Calculated properties

EuAl₂Se₄ in Cccm, No. 66 | r2SCAN+rVV10 shifted to the HSE06 gap | direct absorption edge (α = 1 μm⁻¹): 3.21 eV | computed onset–gap separation (E_onset − E_gap): 0.12 eV | direct absorption edge (α = 10 μm⁻¹): 6.19 eV | direct absorption coefficient at 589 nm: 0.00 per μm | ideal solar cell efficiency for a 0.5 μm thick absorber with direct absorption only: 2.6 %
BaMnGaF7 in C2/c | r2SCAN+U | compression modulus: 71 GPa